Computed values

| compound | symmetry | case | functional | result | lab value |
|---|---|---|---|---|---|
| Cu2TiF6 | P-31m | - | MS2 | ΔHf -2.24 eV atom⁻¹ | - |
| N4 Ti1 W3 | Pm | - | PET-MAD-S 1.6 (machine-learned potential) | cell volume per atom 11.6 Å^3/atom | - |
| Cd2B | P-3m1 | - | PBEsol | c-axis resistivity scaling figure of merit (ρ0λ) 11.82 10⁻¹⁶ Ω m² | - |
| B1 F2 | P21/c | at 2 GPa | TASK | calculated direct gap Eg,dir 6.647 eV | - |
| CsCl-type NiMn | - | -1.6% uniaxial strain along [110] | HSE06 | calculated band gap 0.00 eV | unstrained NiMn (L1_0, P4/mmm): band gap 0 eV (a metal, no gap) |
| Pb2 S1 Se3 Sn2 | Pmm2 | +1.5% uniaxial strain along [010], other dimensions held | r2SCAN | strain energy 2.346 meV/atom; tension-positive uniaxial stress 1.734 GPa | - |
| Hf1 Nb2 O4 | I41/amd | on the lattice of HfV2O4 | PBEsol | electronic density of states near the Fermi level (within about 0.4 eV) 0.271 states/eV per atom | - |
| Fr2 H3 K1 | I4/mmm | - | PET-MAD-S 1.6 (machine-learned potential) | incompressibility 13 GPa | - |